{"compound": "HfCuNi", "space_group": "I4mm", "method": "PBEsol", "Θ_D (elastic) [K]": 321.1}
{"compound": "tetragonal cadmium lead arsenide (CdPbAs2)", "space_group": "No. 115", "method": "PET-OMAD-S (machine-learned potential)", "E_f [eV/atom]": 0.09}
{"compound": "trigonal Cd4Zn2SSe5", "space_group": "No. 156", "method": "r²SCAN", "frequency of the lowest Γ-point optical mode (negative values denote imaginary frequencies) [cm^-1]": 22.50, "orientation-averaged phonon thermal conductivity at room temperature [W/m·K]": 4.434, "lattice contribution to the thermal conductivity normal to the c axis at room temperature [W/m·K]": 4.972, "orientation-averaged phonon thermal conductivity at room temperature for isotopically pure material [W/m·K]": 4.534}
{"compound": "rhombohedral zirconium carbide (Zr3C)", "space_group": "No. 167", "method": "r²SCAN", "E_f [eV/atom]": -0.49}